Computed values

tetragonal strontium lead sulfide (SrPbS₂) [P4/mmm], V_Pb× center; r2SCAN+rVV10; change in total supercell magnetisation on introducing a vacancy 0.00 μB
BaIrSn2Ge [I4mm], neutral Ba vacancy; r²SCAN; change in total supercell magnetisation on introducing a vacancy 0.00 μB